monoclinic ordered Sc0.8In0.2N (#12) was studied in HSE03, where its calculated maximum bandgap in the neighbourhood of the Fermi energy equals 1.564 eV and its calculated HOMO-LUMO energy gap ΔE_HL equals 1.564 eV.
Within PET-MAD-S 1.6 (machine-learned potential), a 2D sheet of monoclinic GeSSe (#11) (number of layers: 1) (remark: doubtful: it includes the strain energy of another functional's geometry) is found to have an E_form of -0.20 eV atom⁻¹.